LiBaCoGe in No. 11, (1 0 0) surface plane, spin polarization neglected / PBE / surface formation energy: 0.4 J/m2
H3C–Si(NH)–Si–H surface dimer at +1.5% strain / Quantum ESPRESSO (PBE, equivalent core) / core-level shift (CLS) of N 1s: -1.17 eV / Si 2p chemical shift for the left atom: 0.50 eV / Si 2p core-level shift of the right atom: 0.03 eV
Pb2HgCdF8 in No. 123 / r2SCAN / ρ: 7.95 g cm⁻³ / energy relative to competing phases: 12 meV/atom / atomisation energy per atom: 3.48 eV/atom
Rb2O in P-3m1, (0001) surface / r²SCAN+rVV10 / E_vac − E_VBM: 1.4 eV